We ran PBEsol on neutral Pt on the Pd site (Pt_Pd) in PtPdGe2 (platinum palladium germanide) [P21] (32-site supercell) and found that its near-Fermi-level density of states (DOS, window half-width ≈ 0.4 eV) is 0.326 states/eV per atom.
When a neutral lattice vacancy (V_Pt) in Pt (27-site supercell) is calculated with PBE, the near-Fermi-level density of states (DOS, window half-width ≈ 0.4 eV) is 1.500 states/eV per atom.
When a Fe atom occupying a Ni lattice site (Fe_Ni) in NiO (nickel oxide) [I4/mmm] (doped with 25% iron and biaxially strained by +2.4% in the (001) plane) is calculated with PBE (remark: not the ground state; doubtful), the near-Fermi-level density of states (DOS, window half-width ≈ 0.4 eV) is 0.753 states/eV per atom, the net spin magnetic moment per cell is 9.968 μ_B and the maximum site-projected spin moment is 3.822 μ_B.
We ran SCC-DFTB (tight binding) on Ag [C2/m] and found that its near-Fermi-level density of states (DOS, window half-width ≈ 0.4 eV) is 0.339 states/eV per atom.